Crystal	Symmetry	Case	Method	Remark	Result
SrGaAlS4	P4/nbm	-	DFT-r2SCAN	-	density 3.11 g/cm³; energy above competing phases 21 meV/atom; cohesive energy 4.38 eV/atom
Ta7NbW4	Immm	slab: large	RPBE	−2.41 eV on another face	adsorption energy of N by RPBE -2.10 eV
BaMg2Au3 (11-21) surface	P6/mmm, no. 191	-	DFT-r2SCAN	-	surface energy 0.66 J/m2
SrZrTeO6	P312, no. 149	-	DFT-r2SCAN	-	volume 14.8 Å³/atom
ReO2F3 (001) surface	Cmce, no. 64	-	r2SCAN+rVV10	-	ionization energy 9.33 eV
Nb2Fe3Co (0001) surface	P63/mmc, no. 194	-	RPBE	-	adsorption energy of O by RPBE -1.67 eV
SrZnO2	Pnma	-	derived from HSE06, and from the study of doping limits (r2SCAN+rVV10, against HSE06's band edges)	-	span between the two doping limits 3.54 eV
c-Zr3N4	-	interstitial Ga atom (Ga_i)	DFT-r2SCAN	may include the filling of a band	binding energy of one added Ga atom -7.74 eV